First-principles data

ωB97X-D3(BJ) run on gas-phase abstraction Pt(CH3)2(cod) + CH3 → Pt(cyclo[CH2CH2CHCHCH2CHCHCH])(CH3)2 + CH4, cod: 1,5-cyclooctadiene finished: entropy of activation at 298 K and 1 bar (doublet pathway, from separated reactants) = -128.2 J/(mol K), ZPE(TS) − ΣZPE(isolated reactants) for the doublet path = -3.6 kJ/mol
DFT-r2SCAN run on InGaZnO4 with an amorphous structure, Zn atom (neighbours O at 1.96, 2.01, 2.04 and 2.21 Å; H at 1.66 Å; nearest metal Ga at 2.91 Å; 1.66 Å from the defect) at interstitial H (charge 0; as H on metal; nearest metals Zn at 1.7 Å, Ga at 2.4 Å, In at 2.7 Å, Zn at 2.8 Å and Ga at 2.9 Å) (remark: a learned potential made the glass; the structure isn't a minimum in HSE06; this form is never the stable one in HSE06) finished: atomic s spin population ρ_s in the PAW sphere = 0.003 electrons, p-orbital spin population in the atom's PAW sphere = 0.015 electrons, n_d↑ − n_d↓ in the atom's PAW sphere = 0.084 electrons